TiN(111), with a full layer of O in the places of the next N, and H on one O in three, O atom (bonded to Mo, and to Ti of the surface; accepting an H bond from O) of intact adsorbed MoOCl4, coverage 1.08 per nm²; PBEsol ΔSCF on r2SCAN+rVV10 geometries (remark: not checked against measurements; an idealized termination; a bond of the surface opens); O 1s binding energy shift relative to O bonded to Mo in gas-phase MoOCl4 (work function of the adsorbate-free surface added): -5.14 eV